clean CoSi2(111) with the surface stacking sequence Si/Co/Si, surface Si atom (bonded to 3 Co and 3 Si, and to O of the adsorbate; 0.1 Å below the adsorbate-free surface's top heavy atom) beside reacted CF3COOH (split into OH (on Co and Si) and C2F3O (on Co and Si)), coverage 0.91 per nm² by r2SCAN+rVV10 (remark: other products may be lower) -> Si-Co bond length (min) 2.23 Å, maximum Si–Co bond length 2.35 Å, shortest Si–Si bond 2.53 Å, longest Si–Si bond length 2.61 Å, length of the Si-O bond to the adsorbed species 1.77 Å